Calculated properties

## In5Cl9 (indium chloride) (space group R-3c), +2.4% biaxial strain in the (0001) plane
DFT-HSE06 results
theoretical minimum vertical band gap: 3.739 eV

## HfTi3O8 (hafnium titanium oxide) (space group Cm), +4.5% shear strain between [100] and [010]
DFT-PBEsol results
theoretical minimum vertical band gap: 3.058 eV

## Ge2ZrTiO6 (space group Pmm2)
DFT-HSE06 results
theoretical minimum vertical band gap: 3.337 eV

## HfZrSe4 (hafnium zirconium selenide) (space group P-4m2)
GW (G0W0@LDA) results
theoretical minimum vertical band gap: 0.587 eV

## Ag2LiPS4 (space group I-42m)
DFT-PBE results
theoretical minimum vertical band gap: 1.838 eV

## Ag4Na4SeSTe2 (space group I4mm)
DFT-r2SCAN results
theoretical minimum vertical band gap: 0.650 eV

## CuPt-type GaInP2, +3% biaxial strain in the (0001) plane, other dimensions held
GLLB-SC results
theoretical minimum vertical band gap: 1.133 eV
experiment: unstrained Ga0.5In0.5P (CuPt-ordered, R3m): band gap 1.85 eV (298 K, ordered alloy, smallest gap observed)

## W4S3Se5 (space group P3m1), P3m1 order with 15% unlike pairs
GFN1-xTB (tight binding) results
theoretical minimum vertical band gap: 1.251 eV

## TiZn2GeO6 (space group R3), on the lattice of Zn2SnGeO6
LAK results
theoretical minimum vertical band gap: 3.169 eV

## HfZrO4 (hafnium zirconium oxide) (space group I41/a)
DFT-PBE results
theoretical minimum vertical band gap: 4.455 eV

## Mg2CdZnO4 (magnesium cadmium zinc oxide) (space group P3m1), +1% biaxial strain in the (11-20) plane
HSE06@PBE results
theoretical minimum vertical band gap: 2.372 eV

## AlCu2InO4 (aluminum copper indium oxide) (space group P-3m1)
DFT-HSE06 results
theoretical minimum vertical band gap: 3.353 eV

## SnO2 (tin oxide) (space group P6222)
PBE+D3 results
theoretical minimum vertical band gap: 2.005 eV
experiment: SnO2 (P42/mnm): band gap 3.5 eV (n-type electrode)

## ScInAl4N6 (scandium indium aluminum nitride) (space group Cm), +1.5% biaxial strain in the (010) plane
HSEsol results
theoretical minimum vertical band gap: 4.110 eV

## In6ClBr5 (space group C2/m)
HSE06@PBE results
theoretical minimum vertical band gap: 1.530 eV

## α-CsSnI3 (space group Pm-3m), +2.4% uniaxial strain along [111]
WC results
theoretical minimum vertical band gap: 0.162 eV